At the SOGGA level, monoclinic ReMo$_2$S$_3$Se$_3$ [Cm, #8] (remark: doubtful: it includes the strain energy of another functional's geometry) shows a formation energy of -0.64 eV per atom. According to PBEsol0, rhombohedral ZnHg$_2$PbS$_4$ [R3m, #160] has a calculated smallest direct gap of 1.919 eV. According to RPA@r2SCAN, hexagonal Ir$_3$YSi$_2$ [P6/mmm, #191] has a formation energy of -0.91 eV per atom. According to HSE06 hybrid DFT, cubic Ti$_3$SiO [Pm-3m, #221] has a calculated band gap of 0.00 eV. At the HSE12 level, A15 V3Au [Pm-3n] shows a density of states within about 0.2 eV of the Fermi level of 0.387 states/eV per atom. At the MS-B86bl level, tetragonal ZnPd$_6$Ta [P4/mmm, #123] (external pressure of 6 GPa) shows a calculated band gap of 0.00 eV. According to r2SCAN+rVV10, tetragonal GaN [P4$_2$/mnm, #136] has a hole mass (harmonic mean over directions) of 0.889 m_e. As measured, GaN (wurtzite, P63mc) has a hole mass of 0.8 m_e. At the HSE06 hybrid DFT level, triclinic C$_{14}$H$_{12}$CoN$_2$O$_{10}$ [P-1, #2] shows a net magnetic moment of 0.08 μB per atom. According to DFT (PBEsol), orthorhombic Pd$_2$Ru$_3$Ta$_3$ [Pmmm, #47] ((100) in-plane biaxial strain of -0.75%) has a density of states within about 0.2 eV of the Fermi level of 0.722 states/eV per atom, an energy relative to the unstrained cell of 2.199 meV/atom and a mean in-plane stress, positive in tension of -3.017 GPa. At the rev-vdW-DF2 level, trigonal Sn$_3$V$_2$S$_6$Se$_4$ [P3m1, #156] (under uniaxial strain of +3% in the [11-20] direction) shows a volume of 22.3 Å³ per atom. At the r2SCAN meta-GGA level, cubic Pd [Im-3m, #229] shows a density of states within about 0.2 eV of the Fermi level of 1.224 states/eV per atom and a mean Fermi velocity of 4.927 10⁵ m/s. At the optPBE-vdW level, monoclinic CuP$_2$MoSe$_6$ [C2/c, #15] (remark: doubtful: it includes the strain energy of another functional's geometry) shows an energy relative to the C2 order of 0.034 meV/atom.